{"compound": "Ti2AlC", "space_group": "P63/mmc", "system": "neutral C vacancy, removed C referred to the pure element", "method": "DFT-r2SCAN", "remark": "not checked against measurements", "E_form [eV]": 3.38}
{"compound": "amorphous In-Ga-Zn oxide (In:Ga:Zn = 2:1:1)", "system": "O atom (bonded to 2 In and 2 Zn; 2.62 Å from the defect) at an O vacancy holding one H (charge +1; as H on metal; the missing O was bonded to 1 In, 1 Ga and 2 Zn; nearest metals In at 1.9 Å, Zn at 2.0 Å, Zn at 2.1 Å, Ga at 2.2 Å and Ga at 3.6 Å)", "method": "DFT-r2SCAN", "remark": "not checked against measurements; a learned potential made the glass; without the cell's charged background, about 0.2 eV higher per unit of positive charge; with the core hole its sign may differ", "ΔEB(O 1s, initial state) with respect to the pristine-film O average [eV]": 0.04, "change in the atom's initial-state O 1s binding energy on introducing the defect [eV]": -0.05}
{"compound": "threefold-coordinated N with a dangling bond (bonded to three Ga) near the HfO2/GaN(0001) interface", "system": "1.1 Å into the GaN from interface 2, the N face, (000-1), of GaN against HfO2, total charge 0, reaction: N• + H2 → N-H + H", "method": "r2SCAN+rVV10", "remark": "one path at one site in one model; the start is hardly a minimum; the released atom ends up bonded, not free; not checked against measurements", "relative energy of the initial state (zero: separated neutral dangling bond and H2 gas molecule) [eV]": 0.57}
{"compound": "β-Si3N4(0001) with 6.0 NH2 and 6.0 NH per nm²", "system": "etch step (*N)Si(OH)3 + HF(g) → *NH + SiF(OH)3(g) (HF breaking the last Si-N back bond; once the site has reacted with 2 H2O), 1.50 nm² cell", "method": "r2SCAN+rVV10", "length of the N–H bond formed in the reaction, in the product geometry [angstrom]": 1.01}
{"compound": "zinc-blende Si0.5Ge0.5", "system": "silicon vacancy, an ordered alloy, net spin 2 μB at charge -2 and 1 μB at charge -3", "method": "DFT-HSE06", "remark": "the spin is unsure; such values missed their lab check", "reorganisation energy λ for q = -2, starting at the q = -3 equilibrium geometry [eV]": 0.13, "Huang–Rhys factor in charge state -2, starting from the geometry of charge state -3": 9.2, "energy of the effective phonon mode at charge -2, 1D configuration coordinate for the -2/-3 transition [meV]": 14, "reorganisation energy λ for q = -3, starting at the q = -2 equilibrium geometry [eV]": 0.14, "Huang–Rhys factor in charge state -3, starting from the geometry of charge state -2": 9.8, "energy of the effective phonon mode at charge -3, 1D configuration coordinate for the -2/-3 transition [meV]": 14}
{"compound": "wurtzite GaN containing 16.7 at.% scandium relative to total cations", "system": "(0001) film at -2% biaxial strain, one quasi-random Ga40Sc8N48 cell", "method": "DFT-r2SCAN", "remark": "not checked against measurements", "clamped static relative permittivity perpendicular to the c axis": 9.78, "c-axis static dielectric constant, strain-clamped": 11.22}
{"compound": "pristine Cu(111)", "system": "reaction BuNH2 → C4H10N* + H* (by N-H scission; BuNH2 = butylamine), 0.88 nm² cell, gas at 10 Pa", "method": "transition-state theory on optB88-vdW//r2SCAN+rVV10", "remark": "r2SCAN+rVV10 missed its lab check on sticking probabilities; assumes that the H is carried off", "log10 of net reaction events per site per second at 150 °C, disregarding competing reactions": -5.4, "log10 of net reaction events per site per second at 250 °C, disregarding competing reactions": -4.3, "log10 of net reaction events per site per second at 350 °C, disregarding competing reactions": -3.6, "log10 of net reaction events per site per second at 450 °C, disregarding competing reactions": -3.0}
{"compound": "Ge4Se3S", "space_group": "P-1", "system": "interstitial C, an ordered alloy", "method": "r2SCAN+rVV10 with HSE06 band edges", "remark": "a lower state may be missing; a charge may not be stable", "ZPL of the conduction-band-to-defect transition (initial charge state -1) [eV]": 0.92}
{"compound": "cubic diamond (C)", "system": "interstitial gold", "method": "DFT-HSE06", "remark": "a lower state may be missing; not converged with the cell's size; a charge may not be stable; the guest may have taken a host atom's site; this method missed its lab check on levels", "ZPL position for hole capture by a center of charge 0 [eV]": 3.03, "relaxation energy for hole capture in charge state 0 [eV]": 1.74, "mean phonon energy of the q → q + 1 hole-capture transition with q = 0 [meV]": 43, "Huang–Rhys factor S (lower bound, hole capture, q = 0)": 41.0, "classical hole capture barrier from the configuration coordinate diagram (initial charge 0) [eV]": 0.24, "free-to-bound emission peak (radiative hole capture, initial q = 0) [eV]": 1.28}
{"compound": "gas-phase DEA reaction GeOBr2 + e⁻ → GeOBr + Br⁻", "method": "CCSD(T)//ωB97X-D3(BJ)", "remark": "not checked against measurements", "thermodynamic threshold (T = 0 K) [eV]": -0.50}
{"compound": "adsorbed MoI3 on Mo(321)", "method": "optB88-vdW//rev-vdW-DF2", "remark": "the same calculation in rev-vdW-DF2 missed its lab check; a bond is so stretched that an adsorbate may be little more than its pieces; some starts fell apart, so it may be short-lived", "E_ads (negative if bound) [eV]": -8.11, "formation energy (reference species: Mo(s), HI(g), H2(g)) [eV]": -7.53}
{"compound": "hydroxylated rutile SnO2(110), with 4.7 terminal OH and 4.7 bridging OH per nm²", "system": "reaction O-H* + O-Sn(NMe2)3* → (O)2Sn(NMe2)2* + HNMe2 (later ligand exchange; following O-H* + Sn(NMe2)4 → O-Sn(NMe2)3* + HNMe2; the grafted Sn is bonded to one O and one OH of the surface), 1.29 nm² cell", "method": "RPBE//r2SCAN+rVV10", "remark": "not checked against measurements; sensitive to the slab's thickness", "E_rxn to the isolated products, best site sampled [eV]": -0.62}
{"compound": "wurtzite AlN", "space_group": "P6_3mc, hexagonal", "system": "carbon–vacancy defect pair (C_N–V_N), charge 0, atom: Al with 1 C at 1.86 Å and 2 N at 1.87 Å, 1.9 Å from the defect", "method": "DFT-r2SCAN", "net Bader charge on Al in the ground state [e]": 2.17, "defect-induced change in the Bader charge on aluminum [e]": -0.23}
{"compound": "the aqueous cleavage of the B-N bond of B(OH)2-NHB(NH2)2 (a cluster model of boron nitride) by HF with H3O⁺", "system": "3 further explicit waters, etchant at 1 mol/L, its parts already together, associative path", "method": "ωB97M-V/SMD//B3LYP-D4", "remark": "this method missed its lab check", "G_rel of the reactant complex (RC) at 25 °C, with the infinitely separated reactants set to zero [kJ/mol]": -21.4, "Gibbs free energy of the first transition state (B-F bond formation and H transfer) relative to the separated reactants at 25 °C [kJ/mol]": 17.4, "ΔG(INT1, adduct) at 25 °C relative to separated reactants [kJ/mol]": -4.0, "Gibbs free energy change from the isolated reactants to the second transition state (hydrogen transfer) at 25 °C [kJ/mol]": 8.3, "relative free energy at 25 °C of the adduct formed as the second intermediate, with the sum of the isolated reactants set to zero [kJ/mol]": -26.5, "Gibbs free energy of TS3 (B-N bond cleavage) relative to the separated reactants at 25 °C [kJ/mol]": -25.8}
{"compound": "pair of bare Mo(110) and, as its reference, amorphous SiO2 with 4.1 OH/nm²", "system": "initial uptake of MoCl5 after the inhibitor diethyl disulfide (100 Pa; a layer with a one-molecule gap in each cell wherever it stays), precursor at 10 Pa", "method": "transition-state theory on r2SCAN+rVV10 (no better than guessing on published processes)", "remark": "this method missed its lab check on sticking probabilities; first steps on ideal surfaces, not a film's selectivity; one patch of a glass that a learned potential made; the slab has a lower form; this approach missed its lab check on selectivity; uptake on Mo(110) is rough; uptake on SiO2 may be too low", "log10[uptake rate on Mo(110) / uptake rate on SiO2] at 250 °C": 1.0, "log10[uptake rate on Mo(110) / uptake rate on SiO2] at 400 °C": 1.8, "log10[uptake rate on Mo(110) / uptake rate on SiO2] at 550 °C": 2.2}
{"compound": "gas-phase ion-pair formation e⁻ + BMe2Cl → BMeCl⁺ + CH3⁻ + e⁻", "method": "ωB97M-V//ωB97X-D3(BJ)", "remark": "not checked against measurements", "thermodynamic threshold (T = 0 K) [eV]": 11.03}
{"compound": "vacancy-compensated Mg-doped Pca2₁ ZrO2, Mg on 3.12% of cation sites and vacancies on 1.56% of O sites", "system": "(111) film at +1% biaxial strain, one quasi-random Zr31MgO63 cell, uniform polarization reversal with oxygen crossing the cation planes, through Pbcm", "method": "r2SCAN+rVV10", "V/N_cation at the transition state [Å³]": 33.75, "computed bandgap (at the transition state) [eV]": 3.84}
{"compound": "monolayer MoS2, with one top S in 16 missing", "system": "etch step NF3(g) → F (on 2 Mo) + NF2 (near the surface, with no covalent bond to it) (NF3 breaking its N-F bond), 1.40 nm² cell", "method": "HSE06-D3(BJ)//r2SCAN+rVV10", "remark": "not checked against measurements; the path was followed in a higher electronic state", "ΔE‡ relative to the adsorbed reactants [eV]": 0.59, "transition-state energy relative to the separated reactants [eV]": 0.41, "backward activation energy Ea,b [eV]": 2.39, "effective barrier (largest energy rise from an earlier to a later state along the pathway) [eV]": 0.59}
{"compound": "the reaction Ir(MeCp)(cod)(g) + 75/2 O3(g) → Ir(s) + 14 CO2(g) + 75/2 O2(g) + 19/2 H2O(g)", "system": "cod: 1,5-cyclooctadiene", "method": "RPBE//rev-vdW-DF2", "remark": "this method missed its lab check, putting depositions too far uphill", "reaction energy without zero-point or thermal corrections [eV]": -132.62, "Gibbs free energy change at 200 °C for gaseous reactants and products each at 1 bar [eV]": -147.82, "Gibbs free energy change at 300 °C for gaseous reactants and products each at 1 bar [eV]": -151.12, "Gibbs free energy change at 400 °C for gaseous reactants and products each at 1 bar [eV]": -154.34}
{"compound": "a-InGaZnO4 at a low density of 5.24 g/cm³", "system": "Zn atom (bonded to 4 O at 1.88 to 2.02 Å), defect-free, quenched sample 1", "method": "DFT-r2SCAN", "remark": "such values missed their lab check; a learned potential made the glass", "⁶⁷Zn quadrupole coupling constant (C_Q) [MHz]": -18.9, "asymmetry ηQ of the quadrupole coupling tensor": 0.13}
{"compound": "diamond cubic Si", "space_group": "Fd-3m, cubic", "system": "interstitial zirconium, net spin 2 μB at charge +2 and 3 μB at charge +1", "method": "DD-r2SCAN", "remark": "the spin is unsure; such barriers missed their lab check, and real ones can be far lower", "electron capture barrier from Marcus theory (initial charge state +2) [eV]": 2.39, "activation barrier for capture of a hole at charge +1, Marcus model [eV]": 0.07}
{"compound": "gas-phase reaction C6H5NH2 + Si(O)(OSiH3)2 → Si(OH)(OSiH3)2(NHC6H5)", "system": "second reactant: a molecular model of a silanone, which is an Si=O; surface modeled: silica", "method": "PW6B95-D3(BJ)//ωB97X-D3(BJ)", "remark": "not checked against measurements", "ΔH‡ (298 K, singlet path, vs. separated reactants) [kJ/mol]": -86.8}
{"compound": "α-GaN", "system": "germanium–vacancy defect pair (Ge_Ga–V_Ga), in the lowest form on its migration path", "method": "DFT-r2SCAN", "remark": "a rival form or path lies close; not checked against measurements", "trace of the relaxation volume tensor for q = -2, EF at the VBM [Å³]": 1.5, "V_rel (q = -2, EF = CBM) [Å³]": -10.0}
{"compound": "short-circuited Pt/PbTiO3/Pt heterostructure (tetragonal P4mm film, all layers (001)-oriented)", "system": "17 cation planes thick, ending in TiO2, fcc Pt strained to fit the film, abrupt single-domain model, with Zr in place of all the outermost cations at its top interface, at the top electrode", "method": "TASK on r2SCAN+rVV10 geometries", "remark": "the same calculation in r2SCAN+rVV10 missed its lab check; a band edge is near the Fermi level in r2SCAN+rVV10, so carriers may spill into the film; includes any change in the interface's bonding", "electron barrier with polarization pointing away from the electrode minus that with it pointing toward the electrode [eV]": -1.38}